First-principles data

rev-vdW-DF2 predicts that Ni(PF₃)₄ adsorbed on (111)-oriented, Ni/Si-terminated NiSi after prior adsorption of 1.9 PF₃ per nm² (periodic surface cell of 1.54 square nanometres) has a longest Ni–P bond in the adsorbed species of 2.10 Å and a d_F–P of the adsorbed species of 1.58 Å.